First-principles data

formula  space group  system  functional  remark  result
Mn₆NiBi₂  P6̄2m  ε_biax = -2% in the (101̄0) plane  rev-vdW-DF2  doubtful  spin polarization near EF 26.12 %
LiPrS₂  R3̄m  -  PBEsol  -  spin polarization near EF 100 %; largest local magnetic moment (spin contribution) 1.891 Bohr magnetons
CsIrF₆  R3̄m  uniaxially strained by -0.75% along [0001]  r2SCAN  -  spin polarization near EF -100 %; largest local magnetic moment (spin contribution) 1.295 Bohr magnetons; uniaxial tensile stress (negative in compression) -0.273 GPa
Ce₂Co₂PbGeH₂  P4mm  -  PBEsol  -  spin polarization near EF 39.01 %; largest local magnetic moment (spin contribution) 0.335 Bohr magnetons
RbTiBr₃  P6₃/mmc  ε_biax = -1.6% in the (112̄0) plane  r2SCAN  doubtful  spin polarization near EF 78.98 %
SrEuAu₄Sn₄  P4mm  -  PBEsol  -  spin polarization near EF 54.82 %; largest local magnetic moment (spin contribution) 6.567 Bohr magnetons
NbCu₇  Fm3̄m  +1.6% biaxial (001) strain at constant perpendicular cell length  PBEsol  -  spin polarization near EF 29.92 %
Hf4Fe3Ir  P4/mmm  -  HSE12s  doubtful  spin polarization near EF -23.53 %
Y2Co6Al3B  P-6m2  -3% uniaxial strain along [0001], other dimensions held  HSE06  doubtful  spin polarization near EF 54.65 %; strain energy Es 8.306 meV per atom; uniaxial tensile stress (negative in compression) -5.616 GPa
Mn₅Co₆In  Cmmm  -  PBEsol  -  spin polarization near EF 66.88 %; largest local magnetic moment (spin contribution) 2.962 Bohr magnetons
La₂CuN₃  Immm  ε_biax = -1.2% in the (100) plane  HSE06  doubtful  spin polarization near EF -57.61 %
SmPt₂Zn₂  P4/mmm  -  PBEsol  -  spin polarization near EF 84.27 %; largest local magnetic moment (spin contribution) 5.545 Bohr magnetons